Computed values

At the r²SCAN+rVV10 level, a (001)-oriented surface of dehydroxylated pyrophyllite (Al2Si4O11) (space group P-1) shows an ionization energy of 7.27 eV.